Simulation summary

formula & symmetry & case & method & remark & ⁸⁹Y principal hyperfine coupling constant (smallest in magnitude) [MHz] & intermediate-magnitude principal component of A(⁸⁹Y) [MHz] & ⁸⁹Y HFC principal value (largest in magnitude) [MHz] \\
\hline
anatase (TiO2) & - & Y at the Ti position adjacent to Y at the Ti position, charge -1, spin 1/2, about C1 symmetry, nucleus: Y with 6 O at 2.09 to 2.37 Å, part of the defect, 2.37 Å from the atom with the most spin & HSE06 & the isotropic part lacks core polarization & 3.32 & 4.29 & 4.74 \\
cubic Y2O3 & Ia-3 & Si on Y's site next to a vacancy of Y, charge -1, spin 1/2, on the Y site with 6 O at a mean 2.28 Å and the Y site with 6 O at a mean 2.28 Å, about C1 symmetry, nucleus: Y with 6 O at 2.19 to 2.53 Å, 2.19 Å from the atom with the most spin & HSE06 & this charge is never the stable one; the isotropic part lacks core polarization & 9.13 & 9.14 & 9.23 \\